Calculated properties

Formula	Space group	Functional	Remark	Magnetic moment per atom [Bohr magnetons per atom]
MnCoAl$_{2}$	No. 123	r2SCAN	-	0.63
DyNbO4	I41/a	HSE06	4f moments left out	0.00
Mg$_{2}$SnGe(SO$_{4}$)$_{6}$	No. 146	r²SCANh	-	0.00
Rh36IrSn23	R3	r2SCAN	the magnetic order is undecided	0.03